First-principles data

According to r2SCAN, bcc W(110) with one adsorbed W atom per cell (114 Å² surface supercell) has a mean W–W bond distance between adsorbed atoms and the substrate of 2.61 Å.